Calculated properties

Task: estimate the DFT-PBEsol result for Cd4ZnSe5 (I-4m2, No. 119).
Answer: electron effective mass m* 0.06 m_0

Q: What does revPBE+D3 give for Mg2SnGeO6 (R3)?
A: The electron effective mass m* is 0.30 m_0.

In the lab, unstrained SiC (4H, P63mc) shows an electron mass of 0.36 m_e (conductivity).
Q: What does DFT (LDA) give for 4H-SiC (P63mc) (-1% biaxial strain in the (11-20) plane)?
A: The electron effective mass m* is 0.35 m_0.

Task: estimate the DFT-PBE result for SiGe3O8 (C2) (-2% uniaxial strain along [010]).
Answer: electron effective mass m* 0.50 m_0

Q: What does DFT-PBEsol give for Cu3TeS3Cl (R3m, No. 160) ((0001)-plane biaxial strain: +3%)?
A: The electron effective mass m* is 0.32 m_0.

Q: What does DFT-PBE give for hafnium zirconate (P2_1/m, No. 11)?
A: The electron effective mass m* is 0.83 m_0.

Task: estimate the DFT-PBE result for PbSi5C6 (Cm, No. 8).
Answer: electron effective mass m* 0.32 m_0

Task: estimate the DFT-PBE result for GeHfO4 (Cmmm, No. 65).
Answer: electron effective mass m* 0.36 m_0

Q: What does DFT-PBE give for silver(I) carbonate (C2/m, No. 12)?
A: The electron effective mass m* is 0.55 m_0.

Q: What does DFT (LDA) give for cubic perovskite strontium hafnium oxide?
A: The electron effective mass m* is 0.46 m_0.

Q: What does AM05 give for macedonite (lead titanium oxide) (remark: doubtful)?
A: The electron effective mass m* is 0.71 m_0.

Q: What does LDA+U give for Pb2ZrTiO6 (Amm2)?
A: The electron effective mass m* is 0.35 m_0.

Task: estimate the GLLB-SC result for SnGe2Si3N8 (Pm, No. 6) ((001)-plane biaxial strain: +1.2%).
Answer: electron effective mass m* 0.35 m_0

Q: What does DFT-PBEsol give for scandium orthotantalate (Cmc2_1, No. 36) (remark: doubtful)?
A: The electron effective mass m* is 2.04 m_0.

Task: estimate the DFT-PBE result for Cs2CdHgCl6 (Fm-3m).
Answer: electron effective mass m* 0.18 m_0

Q: What does vdW-DF2 give for Cd2SSe (R3m, No. 160) (remark: doubtful: the gap is so narrow that the bands may be inverted)?
A: The electron effective mass m* is 0.05 m_0.

Task: estimate the DFT (LDA) result for InGa5P6 (P3m1, No. 156).
Answer: electron effective mass m* 0.17 m_0

Task: estimate the DFT-PBEsol result for HfTiS4 (P-4m2, No. 115) (remark: doubtful: the gap is so narrow that the bands may be inverted).
Answer: electron effective mass m* 0.09 m_0

Task: estimate the DFT (LDA) result for MgGeO2 (Cm).
Answer: electron effective mass m* 0.88 m_0

Task: estimate the GLLB-SC result for SnPb2SeTe2 (Imm2, No. 44) (remark: doubtful).
Answer: electron effective mass m* 0.27 m_0

Q: What does PBE+U give for Ba2TiSnO6 (P4/mmm, No. 123) (at 4 GPa)?
A: The electron effective mass m* is 0.40 m_0.

Q: What does revPBE give for Li2CuW2O8 (P-1, No. 2) (+3% uniaxial deformation along [100], cell otherwise fixed)?
A: The electron effective mass m* is 1.33 m_0.

Q: What does revPBE give for RbLiTa2O6 (Amm2, No. 38) ((001)-plane biaxial strain: -1%)?
A: The electron effective mass m* is 0.54 m_0.

Task: estimate the DFT-r2SCAN result for Ba2Sb2O5 (P2_1/c, No. 14) ((001)-plane biaxial strain: -1%).
Answer: electron effective mass m* 0.58 m_0

Q: What does DFT-PBEsol give for CdMg3S3Te (P3m1, No. 156) (+2% biaxial strain in (0001), no Poisson relaxation)?
A: The electron effective mass m* is 0.20 m_0.

Experimentally, unstrained PbS (halite, Fm-3m) has an electron mass of 0.16 m_e.
Q: What does DFT-PBE give for galena (lead sulphide) (Fm-3m, No. 225) (uniaxial strain ∥ [001]: +0.8%)?
A: The electron effective mass m* is 0.13 m_0.

Task: estimate the GFN1-xTB (tight binding) result for SiGe (Imm2) (-0.5% biaxial strain in the (010) plane) (remark: doubtful: the gap is so narrow that the bands may be inverted).
Answer: electron effective mass m* 0.26 m_0

Task: estimate the DFT-r2SCAN result for HgInGaTe4 (I-4, No. 82) ((001)-plane biaxial strain: +0.75%).
Answer: electron effective mass m* 0.12 m_0

Task: estimate the DFT-PBEsol result for GaBAsSb (R3m).
Answer: electron effective mass m* 0.30 m_0

Q: What does DFT (LDA) give for barium aluminum tantalate (P4/mmm, No. 123) (remark: doubtful)?
A: The electron effective mass m* is 0.40 m_0.

Task: estimate the DFT-r2SCAN result for HfTiO4 (P-4m2) (remark: doubtful).
Answer: electron effective mass m* 1.18 m_0

Q: What does DFT-PBE give for GaAlPSb (Pmm2) (remark: doubtful: the gap is so narrow that the bands may be inverted)?
A: The electron effective mass m* is 0.15 m_0.